CaH6LiRh (F-43m) | at 1064 nm, r2SCAN carried to HSE06's gap by Miller's rule | largest d for like polarisations at 1064 nm: 2.61 pm/V | powder's d at 1064 nm: 1.91 pm/V | phase-matched d²/n³ at 1064 nm: 0.00 pm²/V² | phase-matched effective d at 1064 nm in the best direction: 0.00 pm/V